{"compound": "AlMe2Cl adsorbed on fluorinated β-Ga2O3(010), with 2.9 terminal F and 8.7 bridging F per nm²", "system": "molecular adsorption, coverage 0.73 nm⁻²", "method": "r2SCAN+rVV10", "remark": "the surface is metastable, as it has a lower form; at best metastable, as a reacted form is lower in r2SCAN+rVV10", "total Bader charge summed over the adsorbate atoms, net of nuclear charge [e]": 0.43, "VL shift upon adsorption [eV]": -0.91}
{"compound": "cleavage of chlorine from surface-bound AlH(CH3)Cl, with AlH(CH3) and Cl both staying adsorbed, on θ-CuAl2(001) terminated by aluminum", "method": "harmonic transition-state theory on RPBE//rev-vdW-DF2", "lg(k_fwd/s⁻¹) at 200 °C": 11.0, "lg(k_fwd/s⁻¹) at 300 °C": 11.4, "lg(k_fwd/s⁻¹) at 400 °C": 11.6, "log₁₀(k_−1/s⁻¹), reverse step, per site with θ = 1 for each reacting adsorbate, T = 300 °C": 11.1, "common logarithm of the reaction probability per molecule striking the surface from the gas at 300 °C": 0.0}
{"compound": "amorphous InGaZnO_x (In/Ga/Zn molar ratio 1/3/6)", "system": "O atom (bonded to 2 Ga and 1 Zn; 2.82 Å from the defect) at an O vacancy holding two H (charge 0; as two H on metals; the missing O was bonded to 1 In, 1 Ga and 1 Zn; nearest metals Ga at 2.2 Å, Zn at 2.2 Å, In at 2.3 Å, Zn at 3.3 Å and Zn at 3.5 Å)", "method": "r2SCAN", "remark": "not checked against measurements; a learned potential made the glass; with the core hole its sign may differ", "initial-state chemical shift of the O 1s binding energy from its mean in the defect-free film [eV]": -0.07, "change in the atom's initial-state O 1s binding energy on introducing the defect [eV]": -0.14}
{"compound": "gaseous SbO2F", "system": "name: fluorodioxoantimony", "method": "binary-encounter-Bethe (BEB) theory on Hartree-Fock orbitals with an ωB97M-V threshold", "remark": "not checked against measurements", "total electron-impact ionization cross section at 100 eV [Å²]": 6.76, "total electron-impact ionization cross section at 200 eV [Å²]": 5.87, "total electron-impact ionization cross section at 500 eV [Å²]": 3.70, "total electron-impact ionization cross section at 1000 eV [Å²]": 2.31}